Relaxed structures from a DFT study of an interstitial O2 molecule in amorphous In-Ga oxide (In:Ga = 1:5)

They can include metastable forms and reference structures, such as a clean host or a free molecule. Learned potentials proposed many of the starting structures, and made any amorphous part.

A periodic cell (Ga60In12O110, net moment 2 μB), relaxed in r2SCAN:
182
Lattice="12.9607 0 0 0 12.9607 0 0 0 12.9607" pbc="T T T"
In 7.471 5.509 0.024
O 12.906 2.218 0.176
O 3.471 4.875 0.235
O 4.923 11.763 0.163
Ga 5.459 0.856 0.38
Ga 11.948 3.821 0.406
O 10.599 9.819 0.569
O 0.606 4.913 0.823
Ga 4.539 6.307 0.782
O 7.814 10.699 0.893
Ga 3.054 12.205 0.94
Ga 8.524 12.616 0.955
O 5.213 2.775 1.088
O 10.765 6.806 1.056
O 7.891 7.338 1.147
O 3.438 7.706 1.131
Ga 9.313 2.898 1.173
Ga 11.522 11.641 1.173
O 7.844 3.984 1.333
O 5.566 9.289 1.328
O 1.008 7.923 1.353
In 12.05 8.504 1.492
O 2.595 10.462 1.638
Ga 6.11 11.115 1.591
O 4.192 0.509 1.733
O 2.198 2.58 1.74
Ga 0.527 1.467 1.811
O 10.637 4.093 1.813
O 8.917 1.315 1.948
O 5.886 5.667 1.892
O 6.816 12.911 1.854
O 11.896 0.406 2.032
O 1.562 12.821 1.984
O 12.601 10.481 2.088
O 9.869 11.744 2.193
Ga 6.161 3.849 2.314
Ga 1.421 4.162 2.276
Ga 4.043 9.449 2.31
In 9.275 9.725 2.332
Ga 3.773 2.151 2.507
Ga 10.268 5.792 2.505
Ga 1.166 11.166 2.748
Ga 1.999 7.308 2.788
O 0.051 3.076 2.918
Ga 7.255 7.181 2.899
O 2.453 5.492 3.033
O 4.925 11.059 3.047
O 10.857 8.498 3.247
Ga 7.454 0.995 3.317
O 7.671 9.027 3.369
O 4.497 3.645 3.45
O 8.74 6.134 3.567
O 3.319 8.406 3.598
In 10.633 0.142 3.702
O 6.891 2.763 3.688
O 11.584 5.726 3.784
O 3.517 1.168 4.127
O 0.733 7.518 4.125
O 5.957 7.164 4.223
Ga 4.546 12.514 4.157
O 8.736 0.521 4.485
In 11.721 3.609 4.461
Ga 3.64 4.961 4.456
O 0.908 11.024 4.542
Ga 11.768 7.46 4.551
O 6.179 0.258 4.682
O 0.528 0.638 4.672
O 0.888 1.783 4.844
O 11.191 1.628 4.991
O 9.743 3.872 5.051
Ga 7.119 9.425 5.091
O 10.852 11.436 5.146
Ga 9.408 5.613 5.32
Ga 4.109 8.168 5.269
Ga 6.11 3.073 5.351
O 2.517 3.841 5.542
Ga 12.363 10.478 5.545
O 3.699 11.695 5.513
O 5.447 4.824 5.614
O 3.458 6.421 5.59
Ga 3.185 2.099 5.684
O 5.382 9.44 5.699
O 7.921 10.941 5.673
Ga 6.634 6.557 5.804
Ga 1.323 7.864 5.872
O 12.458 8.677 5.942
In 9.327 1.914 5.987
O 10.601 6.848 5.987
O 7.884 8.006 6.007
In 1.838 12.068 6.241
Ga 7.06 12.52 6.174
O 2.724 8.905 6.335
O 12.62 3.882 6.361
O 4.858 2.231 6.465
O 7.986 5.534 6.547
O 7.448 2.755 6.617
Ga 9.61 11.504 6.58
O 0.655 6.412 6.8
O 2.305 1.045 6.854
Ga 1.341 4.665 6.893
O 8.603 0.076 7.044
O 0.18 11.105 7.11
Ga 4.45 5.538 7.171
O 5.522 7.045 7.224
In 4.346 10.587 7.203
O 9.861 9.721 7.325
Ga 8.754 8.305 7.564
O 5.842 12.148 7.57
O 10.294 2.406 7.73
Ga 7.487 4.218 7.726
In 11.78 7.141 7.718
Ga 12.121 2.801 7.783
O 12.874 1.107 7.991
O 2.914 5.134 8.02
O 2.608 11.336 8.109
O 10.782 11.888 8.133
Ga 5.049 2.572 8.291
O 5.696 4.331 8.298
O 1.067 3.466 8.437
Ga 1.7 1.601 8.513
Ga 1.11 10.352 8.561
O 9.685 7.122 8.661
O 7.459 9.03 8.719
Ga 5.899 7.954 8.828
O 12.192 8.953 8.842
Ga 10.876 10.195 8.814
O 4.732 9.445 8.896
Ga 12.104 12.794 9.008
O 3.413 2.405 9.065
O 8.647 4.312 9.157
O 1.764 8.793 9.314
Ga 6.129 12.69 9.297
O 6.149 1.602 9.424
Ga 9.826 2.845 9.439
Ga 2.679 4.096 9.547
O 12.56 6.27 9.466
O 11.592 3.378 9.591
O 6.898 6.476 9.709
Ga 8.684 6.093 9.805
O 4.429 7.066 9.761
O 0.137 11.39 9.854
Ga 3.445 8.598 9.957
O 7.721 11.948 9.975
O 1.612 0.801 10.138
Ga 7.842 10.039 10.246
O 10.955 0.575 10.263
Ga 12.661 4.655 10.278
O 4.602 12.276 10.327
O 8.68 1.782 10.373
O 9.895 10.497 10.375
In 0.231 8.004 10.547
Ga 5.418 5.717 10.583
Ga 9.199 12.9 10.622
O 4.11 4.431 10.715
Ga 3.197 0.51 10.907
O 1.415 4.347 10.921
Ga 7.012 2.251 11.027
O 6.235 9.893 11.234
O 8.484 8.695 11.488
Ga 4.692 10.831 11.521
O 9.051 5.825 11.602
O 11.331 7.955 11.574
Ga 0.774 11.37 11.629
O 6.404 3.923 11.656
O 1.788 7.066 11.744
O 3.499 9.402 11.65
Ga 10.157 9.354 11.816
O 11.826 5.014 11.911
O 4.166 1.65 12.006
O 0.746 9.573 12.063
O 2.423 12.158 12.128
Ga 10.681 6.38 12.244
O 6.949 0.972 12.318
In 11.422 1.038 12.253
Ga 4.513 3.47 12.322
O 5.754 6.609 12.294
Ga 1.8 5.359 12.429
O 9.602 12.713 12.44
O 10.335 2.779 12.616
O 12.355 12.138 12.56
In 6.888 8.69 12.83
Ga 2.154 8.566 12.877

A periodic cell (Ga60In12O110, net moment 2 μB), relaxed in HSE06:
182
Lattice="12.9607 0 0 0 12.9607 0 0 0 12.9607" pbc="T T T"
In 7.453 5.508 0.034
O 12.886 2.201 0.177
O 3.46 4.878 0.206
O 4.916 11.771 0.165
Ga 5.449 0.871 0.369
Ga 11.935 3.806 0.393
O 10.606 9.816 0.583
O 0.599 4.894 0.798
Ga 4.527 6.3 0.777
O 7.819 10.713 0.935
Ga 3.047 12.213 0.942
Ga 8.533 12.61 0.982
O 5.194 2.771 1.071
O 10.776 6.817 1.054
O 3.439 7.709 1.115
Ga 9.302 2.899 1.167
O 7.867 7.324 1.152
Ga 11.538 11.644 1.197
O 7.827 3.969 1.313
O 5.563 9.314 1.326
O 1.009 7.929 1.36
In 12.056 8.508 1.5
Ga 6.105 11.139 1.59
O 4.184 0.517 1.718
O 2.604 10.483 1.662
Ga 0.513 1.473 1.814
O 2.178 2.579 1.761
O 10.621 4.108 1.781
O 8.916 1.319 1.947
O 5.865 5.639 1.866
O 6.814 12.93 1.85
O 1.551 12.826 1.973
O 11.9 0.395 2.06
O 12.615 10.478 2.095
O 9.886 11.746 2.207
Ga 6.139 3.838 2.296
Ga 1.395 4.165 2.268
Ga 4.046 9.461 2.309
In 9.295 9.742 2.348
Ga 3.756 2.143 2.506
Ga 10.295 5.793 2.498
Ga 1.995 7.31 2.793
Ga 1.171 11.179 2.753
O 0.029 3.086 2.912
Ga 7.306 7.191 2.917
O 2.428 5.489 3.031
O 4.931 11.071 3.048
O 10.867 8.503 3.242
Ga 7.459 1.003 3.316
O 4.475 3.641 3.43
O 7.712 9.026 3.387
O 8.777 6.138 3.562
O 3.333 8.396 3.582
In 10.638 0.142 3.72
O 6.864 2.757 3.676
O 11.594 5.726 3.784
O 3.527 1.157 4.132
O 0.732 7.521 4.128
O 6 7.149 4.208
Ga 4.568 12.514 4.17
Ga 3.628 4.95 4.442
O 8.747 0.541 4.478
In 11.727 3.61 4.469
O 0.92 11.053 4.547
O 0.581 0.657 4.608
Ga 11.767 7.463 4.551
O 6.201 0.248 4.689
O 0.849 1.781 4.886
O 11.194 1.634 4.987
O 9.758 3.876 5.051
Ga 7.125 9.416 5.099
O 10.868 11.438 5.156
Ga 9.421 5.614 5.314
Ga 4.081 8.175 5.27
Ga 6.122 3.074 5.35
O 2.526 3.831 5.549
O 3.739 11.687 5.53
O 5.444 4.811 5.6
O 3.482 6.414 5.571
Ga 12.386 10.495 5.556
Ga 3.202 2.093 5.69
O 5.382 9.414 5.699
O 7.924 10.934 5.678
Ga 6.631 6.56 5.804
Ga 1.295 7.869 5.877
O 12.452 8.692 5.928
In 9.343 1.919 5.982
O 10.619 6.838 5.989
O 7.876 8.009 6.034
In 1.883 12.042 6.248
Ga 7.08 12.516 6.179
O 2.703 8.899 6.321
O 12.621 3.883 6.36
O 4.875 2.217 6.456
O 7.984 5.526 6.515
O 7.465 2.758 6.602
Ga 9.623 11.495 6.584
O 2.295 1.034 6.837
O 0.646 6.415 6.804
Ga 1.339 4.668 6.89
O 8.629 0.071 7.028
Ga 4.452 5.52 7.149
O 0.225 11.101 7.111
O 5.526 7.021 7.231
In 4.391 10.59 7.211
O 9.842 9.723 7.344
Ga 8.739 8.311 7.59
O 5.873 12.139 7.584
O 10.297 2.408 7.725
Ga 7.489 4.223 7.705
In 11.77 7.135 7.725
Ga 12.124 2.804 7.782
O 12.869 1.116 8.019
O 2.914 5.145 8.005
O 2.649 11.324 8.107
O 10.817 11.863 8.123
Ga 5.056 2.568 8.279
O 5.702 4.316 8.266
O 1.07 3.466 8.421
Ga 1.706 1.604 8.5
Ga 1.139 10.379 8.576
O 9.665 7.109 8.66
Ga 5.894 7.935 8.831
O 12.174 8.935 8.842
O 7.453 9.015 8.758
Ga 10.87 10.182 8.822
O 4.736 9.43 8.885
O 3.412 2.428 9.022
Ga 12.095 12.795 9.02
O 8.643 4.321 9.138
O 1.758 8.812 9.325
Ga 6.131 12.686 9.313
O 6.141 1.596 9.42
Ga 9.819 2.861 9.421
Ga 2.677 4.103 9.527
O 12.549 6.277 9.468
O 11.582 3.397 9.574
O 6.882 6.46 9.714
Ga 8.667 6.088 9.812
O 4.422 7.078 9.777
O 0.15 11.4 9.861
Ga 3.442 8.61 9.951
O 7.724 11.951 9.991
O 1.643 0.799 10.117
O 10.935 0.559 10.274
Ga 12.647 4.665 10.277
Ga 7.847 10.038 10.271
O 4.606 12.264 10.337
O 8.671 1.812 10.368
O 9.89 10.463 10.377
In 0.22 8.009 10.539
Ga 5.4 5.73 10.601
Ga 9.165 12.941 10.649
O 4.107 4.432 10.698
Ga 3.198 0.49 10.916
O 1.407 4.358 10.896
Ga 6.994 2.264 11.019
O 6.242 9.897 11.261
O 8.479 8.714 11.533
Ga 4.697 10.824 11.537
O 9.034 5.838 11.612
O 11.326 7.951 11.574
O 3.491 9.409 11.642
Ga 0.765 11.362 11.643
O 6.386 3.925 11.653
O 1.758 7.061 11.741
Ga 10.161 9.349 11.832
O 11.8 5.003 11.904
O 4.154 1.653 11.993
O 0.747 9.567 12.061
O 2.408 12.159 12.136
Ga 10.673 6.381 12.247
O 6.925 0.979 12.293
In 11.41 1.023 12.255
Ga 4.503 3.471 12.308
O 5.75 6.608 12.299
Ga 1.79 5.351 12.412
O 9.584 12.726 12.45
O 10.333 2.755 12.622
O 12.343 12.131 12.57
Ga 2.148 8.546 12.866
In 6.885 8.693 12.853

A periodic cell (Ga60In12O108), relaxed in r2SCAN:
180
Lattice="12.9607 0 0 0 12.9607 0 0 0 12.9607" pbc="T T T"
O 4.941 11.772 0.144
O 12.899 2.204 0.21
O 3.482 4.896 0.186
Ga 5.483 0.868 0.348
Ga 11.973 3.822 0.363
O 10.621 9.812 0.554
O 0.616 4.9 0.837
Ga 4.55 6.312 0.764
O 7.844 10.697 0.896
Ga 3.088 12.219 0.915
O 10.792 6.754 1.024
Ga 8.572 12.594 0.973
O 5.235 2.785 1.051
Ga 9.352 2.899 1.145
O 7.907 7.339 1.127
O 3.461 7.723 1.107
Ga 11.562 11.633 1.182
O 7.895 3.998 1.301
O 1.029 7.902 1.319
O 5.579 9.313 1.313
In 12.07 8.481 1.445
O 2.258 2.61 1.614
Ga 6.136 11.132 1.579
O 4.241 0.513 1.726
O 2.618 10.497 1.653
Ga 0.572 1.479 1.841
O 10.722 4.026 1.831
O 5.901 5.646 1.849
O 6.852 12.922 1.824
O 8.95 1.319 1.912
O 1.605 12.853 1.945
O 11.957 0.378 2.068
O 12.648 10.455 2.069
O 9.914 11.739 2.196
Ga 6.199 3.844 2.27
Ga 1.478 4.149 2.269
Ga 4.066 9.479 2.305
In 9.311 9.719 2.325
Ga 3.783 2.161 2.461
Ga 10.332 5.742 2.487
Ga 1.173 11.227 2.726
Ga 2.03 7.314 2.758
Ga 7.318 7.176 2.888
O 2.523 5.505 2.978
O 4.961 11.079 3.045
O 0.265 2.982 3.069
O 10.886 8.471 3.203
Ga 7.501 1.013 3.281
O 7.71 9.02 3.363
O 4.526 3.613 3.459
O 8.795 6.106 3.534
O 6.931 2.776 3.642
O 3.337 8.422 3.578
In 10.717 0.114 3.739
O 11.636 5.694 3.775
O 3.433 1.172 4.068
O 0.766 7.515 4.098
Ga 4.542 12.557 4.119
O 5.997 7.147 4.181
O 8.79 0.537 4.444
Ga 3.671 4.983 4.429
In 11.806 3.541 4.461
Ga 11.797 7.448 4.517
O 0.791 11.307 4.508
O 6.185 0.306 4.646
O 9.809 3.829 5.005
O 11.321 1.565 5.05
Ga 7.121 9.426 5.072
O 10.819 11.402 5.143
Ga 6.073 3.053 5.28
Ga 9.459 5.572 5.28
Ga 4.102 8.188 5.259
O 2.472 3.89 5.471
Ga 12.363 10.514 5.544
O 3.68 11.747 5.479
Ga 3.115 2.152 5.592
O 5.439 4.824 5.575
O 3.47 6.445 5.571
O 5.379 9.451 5.672
O 7.898 10.956 5.654
Ga 6.655 6.546 5.769
Ga 1.324 7.882 5.853
O 12.475 8.707 5.882
In 9.36 1.906 5.952
O 10.626 6.837 5.953
O 7.882 8.008 5.994
Ga 7.05 12.546 6.144
In 1.811 12.166 6.196
O 2.713 8.949 6.302
O 4.795 2.229 6.39
O 12.617 3.901 6.373
O 7.426 2.727 6.543
O 8.009 5.5 6.476
Ga 9.586 11.496 6.575
O 2.07 1.189 6.691
O 0.66 6.436 6.783
Ga 1.336 4.683 6.877
O 8.6 0.084 7.013
Ga 4.465 5.539 7.144
O 0.206 11.117 7.096
O 5.546 7.039 7.195
In 4.334 10.626 7.159
O 9.847 9.72 7.311
O 5.832 12.179 7.54
Ga 8.747 8.301 7.552
O 10.264 2.425 7.711
Ga 7.489 4.187 7.655
In 11.774 7.127 7.699
Ga 12.093 2.803 7.761
O 12.836 1.125 8.034
O 2.922 5.133 7.983
O 2.626 11.447 8.068
O 10.785 11.876 8.116
Ga 5.041 2.564 8.213
O 5.7 4.317 8.232
Ga 1.671 1.626 8.473
O 1.052 3.504 8.451
Ga 1.162 10.429 8.543
O 9.676 7.103 8.629
O 7.459 9.034 8.708
Ga 5.897 7.965 8.795
O 12.167 8.927 8.82
O 4.725 9.46 8.843
Ga 10.871 10.182 8.795
O 3.399 2.4 8.975
Ga 12.075 12.792 9.021
O 8.615 4.308 9.114
O 1.771 8.854 9.289
Ga 6.133 12.7 9.274
O 6.137 1.616 9.373
Ga 9.812 2.865 9.425
O 12.584 6.269 9.441
Ga 2.689 4.093 9.515
O 11.572 3.4 9.563
O 6.888 6.485 9.688
O 4.423 7.083 9.733
Ga 8.667 6.08 9.771
O 0.143 11.399 9.848
Ga 3.452 8.623 9.925
O 7.724 11.956 9.951
O 1.631 0.81 10.096
Ga 12.701 4.641 10.226
Ga 7.858 10.041 10.233
O 10.93 0.579 10.266
O 4.612 12.278 10.306
O 8.662 1.806 10.351
O 9.894 10.477 10.359
In 0.238 8.018 10.509
Ga 5.411 5.739 10.571
Ga 9.164 12.939 10.633
O 4.133 4.418 10.661
Ga 3.204 0.511 10.879
O 1.439 4.333 10.914
Ga 6.986 2.281 10.98
O 6.247 9.898 11.216
O 8.488 8.688 11.481
Ga 4.708 10.838 11.505
O 6.405 3.948 11.637
O 9.068 5.81 11.562
O 11.351 7.952 11.57
O 3.511 9.41 11.625
Ga 0.786 11.369 11.625
O 1.788 7.063 11.71
Ga 10.163 9.343 11.804
O 11.878 5.018 11.876
O 4.166 1.658 11.979
O 0.761 9.571 12.047
O 2.437 12.162 12.107
O 6.937 0.982 12.247
Ga 10.702 6.362 12.201
In 11.426 1.035 12.251
Ga 4.508 3.479 12.295
O 5.762 6.629 12.274
Ga 1.788 5.36 12.418
O 9.604 12.725 12.433
O 10.354 2.801 12.571
O 12.364 12.137 12.556
Ga 2.17 8.553 12.844
In 6.894 8.694 12.819
In 7.485 5.519 12.955

A periodic cell (Ga60In12O110, charge -1, net moment 1 μB), relaxed in r2SCAN:
182
Lattice="12.9607 0 0 0 12.9607 0 0 0 12.9607" pbc="T T T"
In 7.51 5.562 0.016
O 4.951 11.767 0.144
O 3.509 4.903 0.215
Ga 5.472 0.861 0.327
O 0.122 2.31 0.253
Ga 12.048 3.862 0.541
O 10.532 9.844 0.521
Ga 4.557 6.332 0.802
O 0.694 5.056 0.879
O 7.808 10.7 0.921
Ga 3.056 12.226 0.886
O 10.774 6.892 1.04
Ga 11.457 11.925 1.038
Ga 8.539 12.646 0.989
O 5.256 2.812 1.087
Ga 9.361 2.924 1.147
O 3.434 7.723 1.132
O 7.9 7.37 1.15
O 7.878 4.026 1.311
O 1.01 8.052 1.404
In 12.044 8.645 1.43
O 5.578 9.294 1.373
O 2.592 10.447 1.535
O 4.185 0.553 1.639
Ga 6.107 11.141 1.603
O 10.601 4.187 1.822
O 8.832 1.381 1.884
O 2.244 2.632 1.899
O 5.91 5.709 1.926
O 12.531 10.668 1.91
O 1.58 12.806 1.911
O 6.817 12.916 1.875
Ga 0.588 1.511 1.974
O 11.904 0.542 2.116
O 9.894 11.828 2.223
Ga 6.232 3.876 2.313
Ga 1.505 4.25 2.292
Ga 4.022 9.48 2.294
In 9.319 9.806 2.341
Ga 3.874 2.178 2.491
Ga 10.225 5.891 2.466
Ga 1.122 11.174 2.669
O 12.946 3.292 2.783
Ga 2.015 7.355 2.792
Ga 7.234 7.221 2.89
O 2.579 5.562 3.007
O 4.892 11.099 3.038
Ga 7.545 1.012 3.313
O 10.935 8.59 3.258
O 7.722 9.047 3.379
O 4.586 3.677 3.489
O 8.713 6.16 3.57
O 3.328 8.456 3.611
O 6.934 2.764 3.705
In 10.868 0.092 3.84
O 11.523 5.796 3.764
O 3.716 1.198 4.106
O 1.029 1.342 4.136
O 5.958 7.232 4.249
O 0.777 7.408 4.165
Ga 4.627 12.518 4.206
In 11.743 3.72 4.35
O 8.94 0.635 4.413
O 0.997 10.763 4.438
Ga 3.68 5.004 4.462
Ga 11.796 7.481 4.547
O 0.483 0.25 4.638
O 6.309 0.211 4.699
O 9.785 3.857 5.018
Ga 7.133 9.409 5.095
O 10.934 11.368 5.149
O 11.313 1.658 5.265
Ga 6.039 3.078 5.317
Ga 9.416 5.609 5.293
Ga 4.13 8.208 5.275
O 2.513 3.875 5.478
Ga 12.461 10.377 5.49
Ga 3.099 2.114 5.587
O 5.462 4.863 5.622
O 3.467 6.458 5.61
O 3.699 11.786 5.559
O 5.393 9.501 5.707
O 7.969 10.922 5.674
Ga 6.645 6.542 5.803
Ga 1.382 7.77 5.903
In 9.237 1.963 5.995
O 10.614 6.815 5.99
O 7.888 7.986 6.011
O 12.498 8.599 5.964
O 12.757 3.744 6.209
In 1.784 12.171 6.178
Ga 7.093 12.473 6.232
O 4.784 2.265 6.443
O 2.738 8.888 6.376
O 8.003 5.498 6.528
O 7.392 2.757 6.611
Ga 9.657 11.443 6.557
O 2.184 1.182 6.814
O 0.673 6.337 6.845
Ga 12.025 2.223 6.921
Ga 1.349 4.592 6.928
O 8.675 0.067 6.994
O 0.246 11.032 7.051
Ga 4.477 5.552 7.186
O 5.55 7.056 7.234
In 4.32 10.627 7.217
O 9.871 9.651 7.288
Ga 8.75 8.261 7.574
O 5.885 12.139 7.612
O 10.367 2.487 7.705
Ga 7.511 4.205 7.749
In 11.781 7.049 7.73
O 12.871 0.983 7.943
O 2.963 5.066 8.007
O 2.61 11.438 8.096
O 10.835 11.78 8.061
Ga 5.028 2.567 8.268
O 5.717 4.319 8.297
Ga 1.613 1.678 8.524
O 1.061 3.522 8.536
Ga 1.185 10.358 8.522
O 9.685 7.09 8.664
O 7.461 9.036 8.711
Ga 5.907 7.969 8.835
O 12.187 8.854 8.832
Ga 10.878 10.096 8.784
O 4.717 9.454 8.895
Ga 12.095 12.69 8.99
O 3.419 2.332 9.114
O 8.738 4.271 9.141
O 1.776 8.789 9.304
Ga 6.168 12.722 9.336
O 6.196 1.638 9.389
Ga 9.984 2.801 9.459
O 12.494 6.136 9.495
Ga 2.7 4.074 9.567
O 6.933 6.45 9.698
Ga 8.718 6.048 9.82
O 4.459 7.076 9.776
O 0.173 11.35 9.822
Ga 3.45 8.594 9.978
O 7.757 11.972 10.013
O 10.931 0.436 10.217
O 1.516 0.892 10.176
O 11.659 2.997 10.166
Ga 7.855 10.049 10.239
Ga 12.698 4.485 10.262
O 9.894 10.41 10.329
O 4.602 12.333 10.308
O 8.744 1.798 10.394
In 0.235 7.955 10.525
Ga 5.456 5.721 10.595
O 4.158 4.427 10.689
Ga 9.204 12.927 10.774
Ga 3.172 0.59 10.851
Ga 7.062 2.294 10.993
O 1.472 4.356 10.961
O 6.236 9.929 11.224
O 8.451 8.664 11.468
Ga 4.682 10.872 11.491
O 6.446 3.952 11.644
O 9.115 5.8 11.61
O 11.349 7.934 11.554
O 3.501 9.434 11.647
Ga 0.768 11.409 11.624
O 1.807 7.131 11.75
Ga 10.135 9.297 11.796
In 11.814 1.393 11.851
O 4.171 1.691 11.98
O 11.959 5.021 11.978
O 0.717 9.612 12.054
O 2.461 12.171 12.054
Ga 10.767 6.34 12.25
O 6.956 0.982 12.26
Ga 4.543 3.498 12.315
O 5.771 6.62 12.303
Ga 1.82 5.415 12.428
O 12.429 12.38 12.481
O 9.667 12.638 12.528
O 10.481 2.756 12.702
Ga 2.144 8.654 12.9
In 6.909 8.762 12.855

A periodic cell (Ga60In12O110, charge -1, net moment 1 μB), relaxed in HSE06:
182
Lattice="12.9607 0 0 0 12.9607 0 0 0 12.9607" pbc="T T T"
In 7.493 5.557 0.019
O 4.947 11.776 0.147
O 3.498 4.909 0.194
Ga 5.456 0.879 0.309
O 0.03 2.271 0.269
Ga 12.014 3.858 0.495
O 10.561 9.837 0.542
O 0.674 5.012 0.844
Ga 4.55 6.331 0.789
O 7.826 10.716 0.945
Ga 3.045 12.233 0.901
O 10.786 6.89 1.034
Ga 8.562 12.653 0.997
O 5.237 2.809 1.065
O 7.886 7.355 1.148
O 3.443 7.736 1.109
Ga 11.52 11.891 1.12
Ga 9.336 2.941 1.16
O 7.855 4.029 1.311
O 1.015 8.033 1.396
In 12.056 8.625 1.449
O 5.586 9.325 1.364
O 4.18 0.559 1.625
O 2.607 10.472 1.58
Ga 6.113 11.168 1.598
O 10.606 4.186 1.804
O 8.847 1.386 1.895
O 2.221 2.627 1.878
O 5.89 5.697 1.904
O 1.569 12.811 1.927
O 6.833 12.933 1.866
Ga 0.575 1.518 1.984
O 12.572 10.628 1.96
O 11.925 0.511 2.174
O 9.919 11.827 2.223
Ga 6.195 3.877 2.298
Ga 1.477 4.243 2.275
Ga 4.038 9.491 2.292
In 9.338 9.818 2.347
Ga 3.852 2.177 2.477
Ga 10.265 5.885 2.465
Ga 1.154 11.18 2.707
O 12.951 3.277 2.815
Ga 2.012 7.362 2.797
Ga 7.285 7.223 2.9
O 2.529 5.56 3.007
O 4.914 11.112 3.039
Ga 7.546 1.023 3.311
O 10.932 8.578 3.251
O 4.547 3.69 3.44
O 7.763 9.045 3.388
O 8.756 6.16 3.563
O 3.35 8.441 3.59
O 6.894 2.758 3.69
O 11.553 5.796 3.764
In 10.86 0.103 3.874
O 3.737 1.202 4.099
O 1.056 1.343 4.176
O 6.009 7.222 4.235
O 0.772 7.448 4.163
Ga 4.647 12.524 4.21
O 8.943 0.661 4.413
In 11.762 3.727 4.371
Ga 3.661 4.991 4.439
O 1.015 10.783 4.471
Ga 11.793 7.488 4.55
O 6.329 0.201 4.702
O 0.524 0.272 4.673
O 9.808 3.858 5.018
Ga 7.142 9.395 5.095
O 10.945 11.375 5.162
O 11.319 1.66 5.28
Ga 6.059 3.074 5.325
Ga 9.428 5.606 5.289
Ga 4.112 8.204 5.271
O 2.526 3.87 5.491
Ga 12.479 10.4 5.513
Ga 3.107 2.108 5.582
O 5.469 4.846 5.599
O 3.5 6.444 5.582
O 3.72 11.783 5.557
O 5.395 9.474 5.697
O 7.973 10.909 5.68
Ga 6.647 6.539 5.8
Ga 1.347 7.796 5.908
In 9.254 1.966 6
O 10.633 6.8 5.989
O 7.885 7.985 6.033
O 12.485 8.619 5.96
O 12.765 3.743 6.214
In 1.816 12.165 6.189
Ga 7.111 12.464 6.229
O 4.8 2.253 6.427
O 2.731 8.871 6.364
O 8.004 5.488 6.501
O 7.414 2.758 6.602
Ga 9.667 11.435 6.569
O 2.207 1.171 6.816
O 0.66 6.345 6.833
Ga 12.03 2.229 6.934
Ga 1.35 4.604 6.927
O 8.693 0.058 6.98
O 0.276 11.043 7.067
Ga 4.478 5.531 7.152
O 5.553 7.031 7.233
In 4.349 10.625 7.203
O 9.856 9.661 7.316
Ga 8.742 8.27 7.594
O 5.902 12.128 7.608
O 10.369 2.494 7.703
Ga 7.511 4.211 7.734
In 11.77 7.038 7.738
O 12.877 0.998 7.958
O 2.959 5.099 7.995
O 2.646 11.424 8.085
O 10.865 11.77 8.063
Ga 5.029 2.564 8.25
O 5.719 4.306 8.26
Ga 1.635 1.689 8.515
O 1.065 3.529 8.523
Ga 1.208 10.392 8.544
O 9.668 7.074 8.656
O 7.458 9.016 8.742
Ga 5.9 7.955 8.826
O 12.165 8.832 8.838
Ga 10.883 10.097 8.797
O 4.723 9.447 8.869
Ga 12.099 12.706 9.002
O 3.419 2.381 9.076
O 8.731 4.28 9.127
O 1.767 8.811 9.313
Ga 6.152 12.71 9.335
O 6.173 1.622 9.379
Ga 9.975 2.818 9.453
Ga 2.7 4.096 9.547
O 12.493 6.129 9.486
O 6.917 6.437 9.693
Ga 8.7 6.043 9.82
O 4.455 7.099 9.787
O 0.178 11.363 9.838
Ga 3.45 8.618 9.96
O 7.742 11.96 10.006
O 1.565 0.861 10.134
O 10.915 0.423 10.223
O 11.631 3.002 10.174
Ga 12.684 4.474 10.253
Ga 7.856 10.041 10.256
O 9.893 10.402 10.334
O 4.602 12.31 10.322
O 8.72 1.805 10.355
In 0.227 7.948 10.513
Ga 5.438 5.744 10.605
O 4.152 4.445 10.68
Ga 9.164 12.943 10.747
Ga 3.173 0.556 10.87
O 1.462 4.359 10.938
Ga 7.042 2.293 10.975
O 6.243 9.919 11.247
O 11.346 7.94 11.547
O 8.463 8.695 11.509
Ga 4.696 10.859 11.512
O 6.432 3.942 11.637
O 9.092 5.823 11.613
O 3.492 9.442 11.632
Ga 0.753 11.401 11.646
O 1.779 7.117 11.741
Ga 10.153 9.312 11.811
In 11.674 1.33 11.927
O 4.158 1.694 11.964
O 11.93 5.027 11.959
O 0.723 9.603 12.056
O 2.434 12.177 12.081
O 6.928 0.988 12.235
Ga 10.752 6.353 12.241
Ga 4.537 3.502 12.295
O 5.772 6.614 12.303
Ga 1.808 5.4 12.41
O 12.394 12.343 12.515
O 9.634 12.71 12.499
O 10.414 2.782 12.684
Ga 2.142 8.622 12.88
In 6.928 8.775 12.881
